First-principles data

[PET-MAD-S 1.6 (machine-learned potential)] KSnAs (space group P63mc), (10-10) surface, 7.1 Å film: surface formation energy = 0.64 J/m2
[DFT (PBEsol)] PdNiSi2 (space group Pmn21), (100) surface, 10.2 Å film: average nearest-neighbor distance ⟨d_NN⟩ = 2.298 Å, separation of the film's two opposite outermost atomic planes = 8.398 Å, minimum interatomic distance = 2.206 Å
[DFT (PBEsol)] ordered CdS0.5Se0.5 (space group P4/mmm), (110) surface, 5.5 Å film: calculated E_g (direct) = 1.553 eV
[DFT (r2SCAN)] CuBr2, neutral Cu vacancy in a sheet, 36-atom cell (remark: doubtful: the cells may be in different spin or electronic states, so their differences needn't come from the stated change): electronic DOS in a window of about ±0.4 eV centered on the Fermi energy = 0.713 states/eV per atom
[DFT (PBEsol)] hcp Ni, (0001) surface, 14.1 Å film: surface formation energy = 2.21 J/m2; vs observed: Ni (Fm-3m): mean surface energy = 1.73 J/m²
[DFT (LDA)] La2Pt3Pd3 (space group P-4m2), neutral palladium vacancy (next to 4 La, 4 Pd and 4 Pt), 32-atom cell: mean outward relaxation of the nearest neighbours around the defect = -0.016 Å, largest atomic shift in the host crystal = 0.083 Å
[DFT (PBE)] Pd4SiGe3 (space group Pm) (remark: doubtful: it includes the strain energy of another functional's geometry): formation energy = -0.46 eV atom⁻¹
[DFT (PBE)] WZrSi2, (010)-oriented slab, about 10 Å thick (on the ordered crystal's own axes), with Ta for the outermost Zr: average nearest-neighbor distance ⟨d_NN⟩ = 2.496 Å, thickness between the outermost atoms = 8.866 Å, distance from a substituted site to the nearest host atom in the film = 2.413 Å
[DFT (PBEsol)] tetragonal LaC2, boron-for-carbon substitution, 1 in 16: electronic DOS in a window of about ±0.4 eV centered on the Fermi energy = 0.308 states/eV per atom
[DFT (PBEsol)] hcp Ti: length of lattice vector a = 2.897 Å, unit-cell parameter c = 4.578 Å, crystallographic density D_x = 4.779 g cm⁻³, average nearest-neighbor distance ⟨d_NN⟩ = 2.835 Å, minimum interatomic distance = 2.835 Å; vs observed: a = 2.95 Å (α, 298 K), density = 4.5 g/cm³ (298 K)
[DFT (r2SCAN)] ordered Sn0.125Si0.875 (space group Pmm2), neutral silicon vacancy (site 3 of 5), 32-atom cell, Si-rich (remark: doubtful: it includes the strain energy of another functional's geometry): formation energy E_f = 4.14 eV
[PW91] TiTaSi2 (space group Immm), (100) surface, 5.4 Å film: WF = 4.19 eV